First-principles data

- decomposition of surface-bound SiCl3F to SiCl2F* and Cl* on Ru/Si-terminated CsCl-type RuSi (110): r²SCAN+rVV10//rev-vdW-DF2 (remark: the same calculation in rev-vdW-DF2 missed its lab check; DFT didn't follow the whole path) forward activation barrier from the adsorbed reactant 0.65 eV, energy of the activated complex relative to the reactant in the gas phase 0.17 eV
- AlH3Cl(ads) → AlH2Cl(ads) + H(ads) on RhAl(110) with mixed Al/Rh termination: r²SCAN+rVV10//rev-vdW-DF2 (remark: the same calculation in rev-vdW-DF2 missed its lab check) forward activation barrier from the adsorbed reactant 0.06 eV
- the reaction Ti(CH3CH(CH3)O)(CH3C(CH3)O)* → Ti(CH3CH(CH3)O)* + CH3C(CH3)O* on N/Ti-terminated TiN(100): rev-vdW-DF2 (remark: this method missed its lab check) forward activation barrier from the adsorbed reactant 2.58 eV
- *CH3C(C)CH3 → *CH3C(C)CH2 + *H on Al3Ti(110) (Al-terminated): optB88-vdW//rev-vdW-DF2 (remark: the same calculation in rev-vdW-DF2 missed its lab check) forward activation barrier from the adsorbed reactant 1.18 eV
- reaction chain-C6* → CCCC* + C2* on Si-terminated tetragonal MoSi2(112), chain-C6: a chain of bare carbon atoms: rev-vdW-DF2 (remark: this method missed its lab check) forward activation barrier from the adsorbed reactant 2.37 eV
- HCN* dissociation to CN* and H* on C54-phase TiSi2(131) with mixed Si/Ti termination (indexed with a < b < c): r²SCAN+rVV10//rev-vdW-DF2 (remark: the same calculation in rev-vdW-DF2 missed its lab check; the surface itself rearranges) forward activation barrier from the adsorbed reactant 0.75 eV
- BH3(a) → BH2(a) + H(a) on the Mo(110) surface with a preadsorbed fluorine density of 10.7 atoms/nm², surface cell area 1.12 nm²: rev-vdW-DF2 (remark: this method missed its lab check on clean surfaces' barriers; the layer rearranges into a higher form than its reference, and a lower one may exist; the layer has a lower arrangement that the search missed) forward activation barrier from the adsorbed reactant 0.15 eV, reverse barrier height, E_b,rev, from products at infinite separation on the surface 0.46 eV
- O2* → 2 O* on Cl-precovered Rh(111) (4.0 Cl/nm²), surface cell area 1.01 nm²: optB88-vdW//rev-vdW-DF2 (remark: the same calculation in rev-vdW-DF2 missed its lab check on clean surfaces' barriers) forward activation barrier from the adsorbed reactant 0.16 eV, reverse barrier height, E_b,rev, from products at infinite separation on the surface 2.38 eV, difference in gas-referenced transition-state energy between the covered and clean surfaces (covered − clean) 0.24 eV
- dissociation of adsorbed Mo(NH2)F5 into adsorbed Mo(NH)F5 and H on Mo/N-terminated β-Mo2N(001): r²SCAN+rVV10//rev-vdW-DF2 (remark: the same calculation in rev-vdW-DF2 missed its lab check; may include the slab's own magnetism) forward activation barrier from the adsorbed reactant 1.45 eV
- surface reaction SiH2N(CH3)2* → N(CH3)2* + SiH2* on the Si termination of TiSi(210) indexed with b < c < a: rev-vdW-DF2 (remark: this method missed its lab check) forward activation barrier from the adsorbed reactant 0.81 eV
- reaction RuCp2* → Ru(cyclo[CCHCHCHCH])(Cp)* + H* on Al-terminated RuAl(100): RPBE//rev-vdW-DF2 (remark: the barrier may be too low, as DFT didn't follow the whole path; the reactant is unbound in this method, so this means little) forward activation barrier from the adsorbed reactant 1.30 eV
- the reaction Ru(tmm)(CO)2* → Ru(tmm)(CO)* + CO* on Ru(10-11), tmm: trimethylenemethane: RPBE//rev-vdW-DF2 forward activation barrier from the adsorbed reactant 0.05 eV
- breakdown of CH3N(C)CH2CN(CH)CH3 already adsorbed on nickel (111) into CH3N(C)CH2C* and CH3NCH*: r²SCAN+rVV10//rev-vdW-DF2 (remark: the same calculation in rev-vdW-DF2 missed its lab check) forward activation barrier from the adsorbed reactant 0.63 eV
- the reaction CH3CH(CH3)NC(CH3)N* → CH3C(CH3)NC(CH3)N* + H* on Al/Ni-terminated NiAl(110): rev-vdW-DF2 (remark: this method missed its lab check) forward activation barrier from the adsorbed reactant 1.01 eV
- CH3NH(ads) → CH3N(ads) + H(ads) on IrAl(110) with mixed Al/Ir termination: optB88-vdW//rev-vdW-DF2 (remark: the same calculation in rev-vdW-DF2 missed its lab check) forward activation barrier from the adsorbed reactant 0.90 eV
- the reaction Al(CH3)2Cl* → Al(CH3)2* + Cl* on Al-terminated θ-CuAl2(001) precovered with 6.8 CH3 per nm², 1.46 nm² cell: r²SCAN+rVV10//rev-vdW-DF2 (remark: the same calculation in rev-vdW-DF2 missed its lab check on clean surfaces' barriers; the surface itself rearranges; the layer rearranges into a higher form than its reference, and a lower one may exist; the saddle is mainly another motion than the bond's breaking) forward activation barrier from the adsorbed reactant 0.74 eV, reverse barrier height, E_b,rev, from products at infinite separation on the surface 0.41 eV, energy of the activated complex relative to the reactant in the gas phase 0.12 eV